Benchmark for CsSnS3 (P-1)

Density. Calculations give 3.477 g/cm³ with HSE, 3.81 g/cm³ with rev-vdW-DF2, 3.83 g/cm³ with r²SCAN+rVV10, 3.56 g/cm³ with r²SCAN and 3.705 g/cm³ with GGA-PBEsol. Measurements give 3.78 g/cm³ (triclinic, single crystal, calculated from X-ray cell).

Band gap. Calculations give 2.06 eV with SCAN+rVV10, 3.63 eV with DD-RSH-CAM, 3.38 eV with HISS, 2.18 eV with r²SCAN+rVV10+SOC, 2.11 eV with r²SCAN, 3.55 eV with PBE0, 2.46 eV with TASK, 1.54 eV with LDA, 2.72 eV with HSE, 2.01 eV with r²SCAN+rVV10, 1.53 eV with rev-vdW-DF2, 1.70 eV with GGA-PBEsol and 3.61 eV with DD-r²SCANH with spin-orbit coupling. Measurements give 2.44 eV (triclinic).